compound & symmetry & system & functional & result \\
\hline
Ca$_2$Ti$_2$SnO$_8$ & C2/m & +3% uniaxial strain along [001] & DD-RSH-CAM & calculated bandgap energy 6.38 eV \\
Pd$_5$Ag$_2$Te & I4mm & - & vdW-DF-C09 & density of states within about 0.2 eV of the Fermi energy 0.527 states/eV per atom \\
HCl & Pnma & - & HSE06+D3 & calculated lowest direct band-gap energy E$_{dir}$ 7.321 eV; hole conductivity effective mass (directional harmonic mean) 1.954 m0 \\
ZnGa$_2$SSe$_3$ & P1 & - & r²SCAN & ΔE$_f$ -0.80 eV atom⁻¹ \\
B$_8$AsP$_3$Sb$_4$ & C2 & - & r²SCAN & cell volume per atom 14.8 Å³/atom \\
Ta$_3$Ni & Pm$\bar{3}$n & - & HSE & ΔE$_f$ -0.04 eV atom⁻¹ \\
CoNi$_3$Au$_2$Sn$_8$ & Pm & on the lattice of CoPd3Au2Sn8 & r²SCAN & density of states within about 0.4 eV of the Fermi energy 0.420 states/eV per atom \\
ordered Hg$_{0.4}$Cd$_{0.6}$Te & R3m & - & BLYP+D3(BJ) & ΔE$_f$ -0.21 eV atom⁻¹ \\